We ran r2SCAN-L on TiMo2Si3Ge3 in C2 (remark: doubtful: it includes the strain energy of another functional's geometry) and found that its mixing energy relative to TiMo2Ge6 and TiMo2Si6 in the C222 structure is 31.99 meV atom⁻¹.

We ran LDA on TiMo2Si5Ge in C2 (remark: doubtful: it includes the strain energy of another functional's geometry) and found that its mixing energy relative to TiMo2Ge6 and TiMo2Si6 in the C222 structure is 12.74 meV atom⁻¹.